First-principles data

Compound & Case & Method & Remark & Result \\
\hline
hydroxylated α-Al$_2$O$_3$ (0001) with a bridging OH density of 15.3 nm⁻² & reaction O-H* + O-Ta(NtBu)(NEt2)2* → (O)2Ta(NtBu)(NEt2)* + HNEt2 (later ligand exchange; following O-H* + Ta(NtBu)(NEt2)3 → O-Ta(NtBu)(NEt2)2* + HNEt2; the grafted Ta is bonded to one O and two OH of the surface), computational cell spanning 1.37 nm^2 & rev-vdW-DF2//r2SCAN+rVV10 & not checked against measurements & energy of the separated products relative to the initial state 1.72 eV; ΔE$_{rxn}$,sep at the best site found 0.15 eV; reaction energy to the adsorbed products, before desorption -0.04 eV; gaseous product desorption energy 1.76 eV \\
bare Rh(111) & reaction Et* → CH2=CH2* + H* (ligand's decomposition on a metal; following C2H6 → Et* + H), 0.99 nm² cell & rev-vdW-DF2//r2SCAN+rVV10 & not checked against measurements; its electronic state is in doubt; r2SCAN+rVV10's magnetism here may be an artefact & reaction energy -0.26 eV; reaction energy for forming the product at the most favorable site found -0.35 eV \\
reaction C6H6* → cyclo[CCHCHCHCHCH]* + H* on Ru/Si-terminated CsCl-type RuSi(110) precovered with 14.4 Si per nm² & periodic surface cell of 0.97 square nanometres & RPBE//rev-vdW-DF2 & not checked against measurements; the surface itself rearranges & reaction energy relative to isolated adsorbed species, without coadsorbate interactions -0.27 eV \\
otherwise H-covered Si(001)-2×1 with rebonded SB steps & reaction Br* + H* → HBr(g) (recombinative desorption) at two neighbouring rebonded atoms at a step's foot (Ge-Br and Ge-H), 4.73 nm² cell & HSE06-D3(BJ)//r2SCAN+rVV10 & not checked against measurements; a state with two lone dangling bonds may have a lower, spin-polarized form & E$_{rxn}$ to fully separated products 2.62 eV \\
reaction SiI* + H* → HI* + Si* on Mo/Si-terminated tetragonal MoSi2(110) & - & RPBE//rev-vdW-DF2 & not checked against measurements & reaction energy relative to isolated adsorbed species, without coadsorbate interactions 0.78 eV \\
borophosphosilicate glass with three B and two P to 14 Si (modelled as Si28B6P4O75) & reaction Si-O + H2S → Si-SH + H-O of one molecule with one Si-O bond, at one 1.62 Å bond picked as typical, with the attacked Si bonded to 4 O, and the leaving O to 2 Si at an angle of 136° to the bond & r2SCAN on r2SCAN+rVV10 geometries & the same calculation in r2SCAN+rVV10 missed its lab check on reaction energies; the glass is a bond-switching model & E(product) − E(empty glass) − E(free molecule) 1.55 eV \\
diamond(111), with one H on each top C atom & etch step (*C)3CH + I(g) → (*C)3C• + HI(g) (I• taking H), 0.88 nm² cell & HSE06-D3(BJ)//r2SCAN+rVV10 & not checked against measurements; without the halogen atom's spin-orbit coupling & reaction energy from the separated reactants to the separated products 1.07 eV \\
the reaction H2* → 2 H* on Si-terminated TaSi2(10-12) precovered with 11.8 Si per nm² & 1.53 nm² cell & optB88-vdW//rev-vdW-DF2 & not checked against measurements & reaction energy relative to isolated adsorbed species, without coadsorbate interactions -1.11 eV \\
otherwise clean (110)-oriented AlAs surface & reaction C(CH3)3* → H* + CH2C(CH3)2(g) (β-hydride elimination; the group's β H atom goes to the Al atom that bore the alkyl) at two bonded surface atoms (Al-C(CH3)3 and bare As), 1.36 nm² simulation cell & RPBE//r2SCAN+rVV10 & not checked against measurements & E$_{rxn}$ to fully separated products 0.32 eV; reaction energy to the adsorbed products, before desorption 0.57 eV; product desorption energy -0.25 eV \\
reaction Al(C2H5)2(Cp)* → Al(C2H5)(Cp)* + C2H5* on Al-terminated Ni2Al3(10-11) & - & r2SCAN+rVV10//rev-vdW-DF2 & this method puts whole depositions too far uphill; an adsorbate's ring lies on the surface, and has nearly left its metal & reaction energy relative to isolated adsorbed species, without coadsorbate interactions -0.54 eV \\
amorphous SiO2 of ordinary density, built by bond switching & reaction Si-O + HBr → Si-Br + H-O of one molecule with one Si-O bond, mean over 3 typical bonds & PBE0-D3(BJ) on r2SCAN+rVV10 geometries & the same calculation in r2SCAN+rVV10 missed its lab check on reaction energies; the glass is a bond-switching model; at some sites the attacked bond doesn't fully break & E(product) − E(empty glass) − E(free molecule) 1.41 eV \\
Ge(111) surface with each topmost Ge atom bonded to one Br atom & etch step (*Ge)2GeBr2 → the surface without it + GeBr2(g) (GeBr2 leaving; once the site has reacted with 1 HBr), lateral cell size: 1.25 nm² & r2SCAN+rVV10 & not checked against measurements; includes the relief of any strain from the step before; includes the strain of a crowded layer & reaction energy to the adsorbed products, before desorption -0.09 eV \\
reaction TaI* → Ta* + I* on Al-terminated Al$_3$Ta(110) precovered with 17.2 Al per nm² & periodic surface cell of 1.4 square nanometres & optB88-vdW//rev-vdW-DF2 & this method puts whole depositions too far uphill; the surface itself rearranges; an adsorbed state may be short-lived & reaction energy relative to isolated adsorbed species, without coadsorbate interactions 0.73 eV \\
reaction Cu(hfac)(vtms)* → Cu(CF3C(O)CC(CF3)O)(vtms)* + H* on Cu(111) & hfac: hexafluoroacetylacetonate, vtms: vinyltrimethylsilane, SiC5H12 & rev-vdW-DF2 & this method puts whole depositions too far uphill & reaction energy relative to isolated adsorbed species, without coadsorbate interactions 0.46 eV \\
reaction HfHCp(NH)Cl* → HfHCpCl* + NH* on Hf/N-terminated HfN(100) & - & r2SCAN+rVV10//rev-vdW-DF2 & this method puts whole depositions too far uphill & reaction energy relative to isolated adsorbed species, without coadsorbate interactions 1.40 eV \\
amorphous-phase SrTiO$_3$ & reaction Sr-O + HCl → Sr-Cl + H-O of one molecule with one Sr-O bond, at a 2.44 Å bond chosen for low product energy, attacked Sr: 7 O, leaving O: 1 Ti + 3 Sr at 100°, 105° and 111° to the bond & r2SCAN on r2SCAN+rVV10 geometries & the same calculation in r2SCAN+rVV10 missed its lab check on reaction energies; a learned potential made the glass; other bonds change too; the search is unsure in glasses with a metal; the molecule splits at another bond first; the attacked bond doesn't fully break & E(product) − E(empty glass) − E(free molecule) -1.73 eV \\